| formula | space group | functional | intraband plasma frequency [eV] | Fermi velocity vF (rms) [×10⁵ m/s] | ρ·λ [×10⁻¹⁶ Ω m²] | ωp,min [eV] | plasma frequency along the direction where it is highest [eV] | resistivity–mean free path product along the best axis [×10⁻¹⁶ Ω m²] | experimental value |
|---|---|---|---|---|---|---|---|---|---|
| Sc4RuZnGa2 | R-3m | r2SCAN | 2.94 | 3.65 | 22.3 | 2.85 | 2.98 | 21.7 | - |
| TiRuPdAl | P4mm | r2SCAN | 3.46 | 3.78 | 17.3 | 1.46 | 4.11 | 12.3 | - |
| monoclinic Sc3Au4Si2 | C2/m, monoclinic | r2SCAN | 3.46 | 4.73 | 20.7 | 3.12 | 3.67 | 18.0 | - |
| YCu2Zn3 | P6/mmm | r2SCAN | 5.62 | 6.42 | 10.9 | 5.22 | 6.32 | 9.13 | - |
| Y4C5 | Pbam | r2SCAN | 3.26 | 4.32 | 22.0 | 2.46 | 3.75 | 16.0 | - |
| Mg4Pd5Sn6 | R3m | r2SCAN | 6.06 | 8.75 | 12.0 | 5.33 | 6.39 | 10.8 | - |
| CaTaVIr2 | I-4m2 | r2SCAN | 3.24 | 3.36 | 17.1 | 3.23 | 3.26 | 14.5 | - |
| tetragonal MnPd6Zn | P4/mmm, tetragonal | r2SCAN | 3.98 | 3.20 | 12.2 | 3.57 | 4.17 | 11.1 | - |
| orthorhombic Zr3PtC | Cmcm, orthorhombic | r2SCAN | 2.94 | 3.37 | 20.6 | 2.19 | 3.75 | 13.1 | - |
| C40 NbSi2 | P6222 | r2SCAN | 3.44 | 4.46 | 20.2 | 3.10 | 4.02 | 19.9 | plasma energy = 2.3 eV (optical) |
| rhombohedral HfTe2 | R-3m, rhombohedral | r2SCAN+rVV10 | 1.41 | 3.97 | 106 | 0.59 | 1.68 | 78.0 | - |
| tetragonal LaRuIn5 | P4/mmm, tetragonal | r2SCAN | 4.22 | 6.53 | 18.8 | 3.78 | 4.42 | 16.8 | - |